Calculated properties

rhombohedral Ta₂Cr₃Fe in R3̄m, no. 166 by DFT-r2SCAN -> electronic DOS in a window of about ±0.2 eV centered on the Fermi energy 0.724 states/eV per atom, spin polarisation near the Fermi level 28.80 %, highest spin moment of any atom 2.373 μ_B
monoclinic MnBGe in P2₁/m, no. 11, with the lattice vectors of MnBSi by DFT-r2SCAN -> electronic DOS in a window of about ±0.2 eV centered on the Fermi energy 0.170 states/eV per atom
tetragonal PbCdTeSe in P4/mmm, no. 123 by MS2 -> electronic DOS in a window of about ±0.2 eV centered on the Fermi energy 0.155 states/eV per atom, ⟨vF⟩ 6.244 10⁵ m/s
tetragonal Sr₂Pd₃ZnGa₄ in P4̄m2, no. 115, with the lattice vectors of Sr₂Au₃ZnGa₄ by DFT-PBEsol -> electronic DOS in a window of about ±0.2 eV centered on the Fermi energy 0.549 states/eV per atom, Voigt–Reuss–Hill shear modulus 17.78 GPa, Young's modulus (Voigt–Reuss–Hill average) 48.75 GPa, elastic tensor component C11 97.21 GPa, elastic tensor component C12 32.05 GPa, elastic tensor component C13 56.00 GPa
orthorhombic Fe₃Co in Immm, no. 71 by DFT-PBEsol -> electronic DOS in a window of about ±0.2 eV centered on the Fermi energy 0.531 states/eV per atom, ⟨vF⟩ 4.334 10⁵ m/s, spin polarisation near the Fermi level -10.94 %, highest spin moment of any atom 2.620 μ_B
Sc2ZrTiCo4 in P4/mmm by DFT-PBEsol -> electronic DOS in a window of about ±0.2 eV centered on the Fermi energy 0.659 states/eV per atom, spin polarisation near the Fermi level 22.31 %, Voigt–Reuss–Hill shear modulus 59.71 GPa, Young's modulus (Voigt–Reuss–Hill average) 157.0 GPa, elastic tensor component C11 212.0 GPa, elastic tensor component C12 100.2 GPa
orthorhombic V₅Co in Cmmm, no. 65, (001)-plane biaxial strain: +1.5% by DFT-r2SCAN -> electronic DOS in a window of about ±0.2 eV centered on the Fermi energy 0.874 states/eV per atom, strain energy per atom 3.916 meV atom⁻¹, mean in-plane normal stress in the tension-positive convention 3.289 GPa
tetragonal Nb₅Cu₃ in P4/mmm, no. 123 by BEEF-vdW -> electronic DOS in a window of about ±0.2 eV centered on the Fermi energy 0.894 states/eV per atom
rhombohedral CoPd₃ in R3̄m, no. 166, 15 GPa by DFT (LDA) -> electronic DOS in a window of about ±0.2 eV centered on the Fermi energy 1.069 states/eV per atom, ⟨vF⟩ 3.657 10⁵ m/s, spin polarisation near the Fermi level -36.00 %, highest spin moment of any atom 1.928 μ_B, orbital moment m_orb of the most strongly magnetic element 0.106 μ_B [measured: CoPd3 (phase not stated) at ambient pressure: ordered moment 2 μB (for Co, neutron diffraction)]
trigonal Co₂Al₃ in P3̄m1, no. 164, with the lattice vectors of Co₂Ga₃ by DFT-r2SCAN -> electronic DOS in a window of about ±0.2 eV centered on the Fermi energy 0.761 states/eV per atom
trigonal In₃AlNAs₃ in P3m1, no. 156, with the lattice vectors of Ga₃AlNAs₃ by v2-sregTM -> electronic DOS in a window of about ±0.2 eV centered on the Fermi energy 0.068 states/eV per atom
orthorhombic Fe₇Pt in Pmmm, no. 47, with the lattice vectors of Fe₇Ni by OFR2 -> electronic DOS in a window of about ±0.2 eV centered on the Fermi energy 0.633 states/eV per atom, spin polarisation near the Fermi level -18.08 %, highest spin moment of any atom 2.790 μ_B
Ti4InPbN2 in P-6m2 by optB88-vdW -> electronic DOS in a window of about ±0.2 eV centered on the Fermi energy 0.659 states/eV per atom
hexagonal Hf₆Sb₂As in P6̄2m, no. 189 by MS-B86bl -> electronic DOS in a window of about ±0.2 eV centered on the Fermi energy 0.804 states/eV per atom
Fe4MnGa5 in P4/mmm by DFT-r2SCAN -> electronic DOS in a window of about ±0.2 eV centered on the Fermi energy 0.854 states/eV per atom, spin polarisation near the Fermi level -63.22 %, highest spin moment of any atom 3.145 μ_B
trigonal YAlSi₂ in P3̄m1, no. 164 by LDA (VWN) -> electronic DOS in a window of about ±0.2 eV centered on the Fermi energy 0.277 states/eV per atom
ZrPdAuIn in F-43m, +2% biaxial strain in the (111) plane by DFT-PBEsol -> electronic DOS in a window of about ±0.2 eV centered on the Fermi energy 0.452 states/eV per atom, ⟨vF⟩ 5.645 10⁵ m/s, strain energy per atom 10.85 meV atom⁻¹, mean in-plane normal stress in the tension-positive convention 4.851 GPa
gamma-MoC in P6̄m2, no. 187, [0001]–[112̄0] shear strain: +3.6% by TM -> electronic DOS in a window of about ±0.2 eV centered on the Fermi energy 0.211 states/eV per atom, ⟨vF⟩ 5.565 10⁵ m/s, strain energy per atom 11.38 meV atom⁻¹, shear stress 9.810 GPa
hexagonal YNi₂Ga in P6₃/mmc, no. 194, (0001)-plane biaxial strain: -4.5% by WC -> electronic DOS in a window of about ±0.2 eV centered on the Fermi energy 0.618 states/eV per atom
tetragonal Co₃Ni₅ in P4/mmm, no. 123, with the lattice vectors of Co₃Cu₅ by DFT-r2SCAN -> electronic DOS in a window of about ±0.2 eV centered on the Fermi energy 0.879 states/eV per atom, spin polarisation near the Fermi level -65.97 %, highest spin moment of any atom 2.042 μ_B, orbital moment m_orb of the most strongly magnetic element 0.068 μ_B
monoclinic Mn₃FePd₄ in P2/m, no. 10, (001)-plane biaxial strain: +1% by DFT-PBEsol -> electronic DOS in a window of about ±0.2 eV centered on the Fermi energy 0.695 states/eV per atom, spin polarisation near the Fermi level -54.89 %, highest spin moment of any atom 3.827 μ_B, strain energy per atom 2.479 meV atom⁻¹, mean in-plane normal stress in the tension-positive convention 2.948 GPa
cubic ErZrCo₂ in Fm3̄m, no. 225 by DFT-PBEsol -> electronic DOS in a window of about ±0.2 eV centered on the Fermi energy 1.935 states/eV per atom, ⟨vF⟩ 1.338 10⁵ m/s, spin polarisation near the Fermi level -65.65 %, Voigt–Reuss–Hill shear modulus 47.76 GPa, Young's modulus (Voigt–Reuss–Hill average) 126.6 GPa, highest spin moment of any atom 2.604 μ_B
Ru, under biaxial strain of +1.6% in the (0001) plane, other dimensions fixed by DFT-r2SCAN -> electronic DOS in a window of about ±0.2 eV centered on the Fermi energy 0.799 states/eV per atom, ⟨vF⟩ 6.860 10⁵ m/s, strain energy per atom 15.80 meV atom⁻¹, mean in-plane normal stress in the tension-positive convention 11.55 GPa
cubic UNi₄Zn in F4̄3m, no. 216, (001)-plane biaxial strain: +0.8% by LDA+SOC -> electronic DOS in a window of about ±0.2 eV centered on the Fermi energy 1.222 states/eV per atom, strain energy per atom 1.303 meV atom⁻¹, mean in-plane normal stress in the tension-positive convention 1.951 GPa
rhombohedral In₄BP₅ in R3m, no. 160, with the lattice vectors of Ga₄BP₅ by DFT-PBEsol -> electronic DOS in a window of about ±0.2 eV centered on the Fermi energy 0.072 states/eV per atom
hexagonal Co₂Au₂InSb in P6̄m2, no. 187 by DFT (LDA) -> electronic DOS in a window of about ±0.2 eV centered on the Fermi energy 0.887 states/eV per atom, spin polarisation near the Fermi level -27.92 %, highest spin moment of any atom 0.361 μ_B
rhombohedral Sn₃Te₄ in R3̄m, no. 166, under biaxial strain of +1.5% in the (0001) plane, other dimensions fixed by DFT-HSE06 -> electronic DOS in a window of about ±0.2 eV centered on the Fermi energy 0.182 states/eV per atom
monoclinic As₂Te₅ in C2/m, no. 12, (100)-plane biaxial strain: -1% by rev-vdW-DF2 -> electronic DOS in a window of about ±0.2 eV centered on the Fermi energy 0.124 states/eV per atom, strain energy per atom 1.466 meV atom⁻¹, mean in-plane normal stress in the tension-positive convention -0.751 GPa
orthorhombic BaIr₂Tl₅ in Immm, no. 71 by DFT-PBEsol -> electronic DOS in a window of about ±0.2 eV centered on the Fermi energy 0.477 states/eV per atom
rhombohedral Bi in R-3m, +0.75% shear strain between [1-100] and [11-20] by DFT-r2SCAN (remark: doubtful: the k-mesh, or the interpolation on it, may be too coarse) -> electronic DOS in a window of about ±0.2 eV centered on the Fermi energy 0.072 states/eV per atom
monoclinic Cr₂MoTe₆ in C2/m, no. 12 by r2SCAN+rVV10 (remark: doubtful) -> electronic DOS in a window of about ±0.2 eV centered on the Fermi energy 0.401 states/eV per atom, spin polarisation near the Fermi level -7.69 %, highest spin moment of any atom 2.958 μ_B
Fe2Ni7 in P-62m by DFT-r2SCAN -> electronic DOS in a window of about ±0.2 eV centered on the Fermi energy 0.807 states/eV per atom, spin polarisation near the Fermi level -65.50 %, highest spin moment of any atom 2.973 μ_B